Calculated properties

InPt<sub>2</sub>Te<sub>3</sub> in P-3m1, #164 | PET-MAD-S 1.6 (machine-learned potential) (remark: without LO-TO splitting) | highest Γ-point phonon frequency: 141 1/cm
Ca<sub>2</sub>InGaN<sub>2</sub> in P4mm, #99, under an applied pressure of 3 GPa | PET-OMat-S (machine-learned potential) (remark: without LO-TO splitting) | highest Γ-point phonon frequency: 684 1/cm